When spinel Al2HgS4 is calculated with PBEsol-1/2, the direct–fundamental bandgap difference ΔE_g (PBEsol-1/2) is 0.00 eV.